Task: estimate the r²SCAN+rVV10 result for Sr-doped polar orthorhombic (Pca2_1) ZrO2 with Sr on 3.12% of cation sites, compensating vacancies on 1.56% and uncompensated vacancies on 3.12% of the O sites (mechanically free, single SQS configuration Zr31SrO61, uniform polarization flip, spacer layers turn polar and polar layers turn into spacers) (remark: not checked against measurements).
Answer: switching barrier 40.5 meV per formula unit, energy of the reversed state relative to the start, with the dopants left in place 30.4 meV per formula unit and spontaneous polarization (half the charge switched along c) 46.2 μC/cm²